Relaxed structures from a DFT study of the gas-phase protolysis Hf(NH2)3I + NH3 → Hf(NH2)4 + HI

They can include metastable forms and fragments. Learned potentials proposed many of the starting structures.

The reactants' complex (9 H, 1 Hf, 1 I and 4 N atoms, singlet), relaxed in ωB97X-D3(BJ):
15
pbc="F F F"
Hf 0.345 -0.195 0.319
I 2.644 -1.211 -0.866
N 0.117 1.843 0.41
H 0.423 2.365 1.221
H -0.377 2.472 -0.206
N 0.866 -0.611 2.251
H 1.728 -1.059 2.532
H 0.322 -0.411 3.081
N -1.395 -1.269 0.147
H -1.673 -1.931 0.861
H -2.15 -1.185 -0.519
N -0.18 0.26 -2.041
H 0.558 0.844 -2.423
H -0.156 -0.621 -2.546
H -1.072 0.71 -2.224
